First-principles data

Calculations on paramontroseite vanadium(IV) oxide [Pnma] (ε_[001] = +2%, uniaxial) with PBEsol yield a density of states within about 0.4 eV of the Fermi energy of 0.513 states/eV per atom, a spin polarization near the Fermi level of 86.81 %, a largest local spin magnetic moment μ_spin of 0.774 μ_B, an E(ε) − E(0) of 1.095 meV atom⁻¹ and a uniaxial stress (tension positive) of 1.622 GPa.
Calculations on WAlO4 [Immm] with WC yield a density of states within about 0.4 eV of the Fermi energy of 0.346 states/eV per atom.
Calculations on monoclinic Au8Zn2Al [C2/m] ((100) biaxial strain, ε∥ = -3%, ε⊥ = 0) with r²SCAN+SOC yield a density of states within about 0.4 eV of the Fermi energy of 0.256 states/eV per atom.
Calculations on tetragonal MoNi9As2 [P4/mmm] (biaxial ε∥ = +3.6%, (110) plane) with PBEsol yield a density of states within about 0.4 eV of the Fermi energy of 1.051 states/eV per atom, an E(ε) − E(0) of 28.59 meV atom⁻¹ and an average in-plane normal stress (+ tensile, − compressive) of 11.17 GPa.
Calculations on W3RuN4 [Fmm2] with MS-PBEl yield a density of states within about 0.4 eV of the Fermi energy of 0.381 states/eV per atom.
With HSE06+D3(BJ), we obtain for trigonal Hf2Ta2SSe7 [P3m1] a density of states within about 0.4 eV of the Fermi energy of 0.285 states/eV per atom.
With optPBE-vdW, we obtain for cubic Cr4AgZnSe8 [F-43m] a density of states within about 0.4 eV of the Fermi energy of 0.348 states/eV per atom, a spin polarization near the Fermi level of 68.71 % and a largest local spin magnetic moment μ_spin of 2.919 μ_B.
Calculations on orthorhombic MgYPd [Pnma] with LDA (VWN) yield a density of states within about 0.4 eV of the Fermi energy of 0.647 states/eV per atom.
Calculations on trigonal In3AsSb2 [P-3m1] (17% unlike-species pairs, P-3m1 ordering) with PBEsol+D3(BJ) yield a density of states within about 0.4 eV of the Fermi energy of 0.540 states/eV per atom.
Calculations on tetragonal AgSbH6 [I4/mmm] with SOGGA yield a density of states within about 0.4 eV of the Fermi energy of 0.127 states/eV per atom.
Calculations on monoclinic Si3C2Ge [Cm] (biaxial ε∥ = -0.75%, (001) plane) with r2SCAN yield a density of states within about 0.4 eV of the Fermi energy of 0.127 states/eV per atom.
Calculations on orthorhombic Co5NiAl6 [Cmmm] with PBEsol yield a density of states within about 0.4 eV of the Fermi energy of 0.566 states/eV per atom.
Calculations on Nb2WSi3C6 [P3m1] with vdW-DF3-opt1 yield a density of states within about 0.4 eV of the Fermi energy of 0.391 states/eV per atom.
With HSE06, we obtain for cubic WMo15 [Pm-3m] a density of states within about 0.4 eV of the Fermi energy of 0.478 states/eV per atom, a GH of 141.2 GPa, a Hill-averaged Young's modulus of 365.3 GPa, a c11 of 532.0 GPa, a c12 of 177.0 GPa and a c44 of 121.0 GPa.
Calculations on cubic Mn4FeRu3Ni4In4 [P-43m] with HSE06 yield a density of states within about 0.4 eV of the Fermi energy of 0.426 states/eV per atom, a spin polarization near the Fermi level of -23.66 % and a largest local spin magnetic moment μ_spin of 4.203 μ_B.
Calculations on Hf3NbN4 [Pmmm] with PBEsol yield a density of states within about 0.4 eV of the Fermi energy of 0.323 states/eV per atom.
With HSE06, we obtain for triclinic Pd4In3Sn3 [P-1] a density of states within about 0.4 eV of the Fermi energy of 0.298 states/eV per atom.
Calculations on monoclinic silver aluminium diselenide [Cm] with mBEEF yield a density of states within about 0.4 eV of the Fermi energy of 0.114 states/eV per atom.
With AM05, we obtain for NaTe [P63/mmc] (at 0.5 GPa) (remark: doubtful: the cell's symmetry or starting geometry may have kept it from a lower structure) a density of states within about 0.4 eV of the Fermi energy of 0.427 states/eV per atom.
Calculations on hexagonal Y3NiLiCuAl3 [P-62c] (biaxial ε∥ = +2.4%, (0001) plane) with LDA yield a density of states within about 0.4 eV of the Fermi energy of 0.818 states/eV per atom.
Calculations on PtSbSe [P213] with HSEsol yield a density of states within about 0.4 eV of the Fermi energy of 0.333 states/eV per atom.
Calculations on Ag2FeCuP2O8 [P-4] (on the lattice of Ag2FeCuAs2O8) with LDA yield a density of states within about 0.4 eV of the Fermi energy of 0.370 states/eV per atom, a spin polarization near the Fermi level of -34.84 % and a largest local spin magnetic moment μ_spin of 3.744 μ_B.
Calculations on cubic PuTl3 [Pm-3m] ((111) biaxial strain, ε∥ = +4.5%, ε⊥ = 0) with HSE06 yield a density of states within about 0.4 eV of the Fermi energy of 0.667 states/eV per atom, an E(ε) − E(0) of -78.75 meV atom⁻¹ and an average in-plane normal stress (+ tensile, − compressive) of 2.703 GPa.
With r²SCAN-L, we obtain for ScMo2AlIn3 [Cm] a density of states within about 0.4 eV of the Fermi energy of 0.567 states/eV per atom.
Calculations on tetragonal MgCdY6Al4 [P4/mmm] with AM05 yield a density of states within about 0.4 eV of the Fermi energy of 0.581 states/eV per atom.
With PBEsol, we obtain for rhombohedral Fe3Zn [R-3m] (ferromagnetic (11-20) planes stacked antiferromagnetically) a density of states within about 0.4 eV of the Fermi energy of 1.163 states/eV per atom, a largest local spin magnetic moment μ_spin of 1.432 μ_B and an energy relative to the ferromagnetically initialized state of -13.16 meV per Fe atom.
With HSE06, we obtain for W6Mo3Cr3C7N5 [P1] (+1% biaxial strain in the (001) plane, other dimensions held) a density of states within about 0.4 eV of the Fermi energy of 0.268 states/eV per atom, an E(ε) − E(0) of 5.321 meV atom⁻¹ and an average in-plane normal stress (+ tensile, − compressive) of 8.750 GPa.
Calculations on monoclinic Fe2Pd8Co [C2/m] with r2SCAN yield a density of states within about 0.4 eV of the Fermi energy of 0.709 states/eV per atom, a spin polarization near the Fermi level of -54.56 % and a largest local spin magnetic moment μ_spin of 3.451 μ_B.
Calculations on monoclinic BaCa2Ag3O6 [C2/m] with optB88-vdW yield a density of states within about 0.4 eV of the Fermi energy of 0.169 states/eV per atom.
Calculations on C10H6As4O4 [Fmmm] with r²SCAN+D3(BJ) yield a density of states within about 0.4 eV of the Fermi energy of 0.052 states/eV per atom.
Calculations on trigonal Hf4TiSe8Te2 [P3m1] with rev-vdW-DF2 yield a density of states within about 0.4 eV of the Fermi energy of 0.268 states/eV per atom.
With r²SCAN+rVV10, we obtain for trigonal Hf2TaVS8 [P3m1] a density of states within about 0.4 eV of the Fermi energy of 0.332 states/eV per atom, a spin polarization near the Fermi level of 52.18 % and a largest local spin magnetic moment μ_spin of 1.297 μ_B.